Computed values

[hybrid DFT (HSE06)] ZnInGaO4 (R3m, no. 160), Ir_In, ordered cell, neutral defect: on-site force constant of Ir along the softest direction = 31.2 eV/Å², intermediate principal on-site spring constant k_mid of iridium = 37.4 eV/Å², Ir self-force constant along the stiffest principal axis = 37.4 eV/Å²